Simulation summary

formula	space group	functional	energy release (−ΔE) on reactive uptake of CO2 [eV per molecule]
BaCeO3	Pnma	hybrid DFT (HSE06)	2.35